Computed values

When PdSe$_2$Br$_6$ (#12) is calculated with rev-vdW-DF2, the heat of formation is -0.12 eV per atom.

We ran r²SCAN on K$_4$HfTiO$_6$ (#8) and found that its heat of formation is -2.68 eV per atom.

We ran r2SCAN+rVV10 on KHf$_2$(AsO$_4$)$_3$ (#167) and found that its heat of formation is -2.34 eV per atom.

When Y2PBr2 (P-3m1) is calculated with optB86b-vdW, the heat of formation is -1.86 eV per atom.

We ran HSE06+D3 on K$_3$NaH$_4$ (#221) and found that its heat of formation is -0.27 eV per atom.

When KBaBiSb2 (Imm2) is calculated with r2SCAN+rVV10, the heat of formation is -0.72 eV per atom.

We ran r²SCAN on NbBeB (I41md) and found that its heat of formation is -0.72 eV per atom.

We ran r²SCAN on HoScB4 (Pbam) and found that its heat of formation is -0.63 eV per atom.